First-principles data

| formula | space group | functional | result |
|---|---|---|---|
| monoclinic Nb<sub>4</sub>Ba<sub>3</sub>O<sub>13</sub> | C2/c | r2SCAN | formation energy -3.01 eV per atom |
| tetragonal Bi<sub>2</sub>TbO<sub>4</sub>Br | P4/mmm | r²SCAN (on a learned potential's structures, which DFT didn't relax again where its forces were small, with any size correction from that potential's own relaxations) | migration barrier for interstitial Cu along the easiest path 0.456 eV |
| tetragonal Ru<sub>2</sub>LiB<sub>2</sub> | P4/mbm | r2SCAN | volume 9.6 Å³ per atom |
| monoclinic GdHCl<sub>2</sub> | P2<sub>1</sub>/m | HSE06 | calculated band gap 4.45 eV |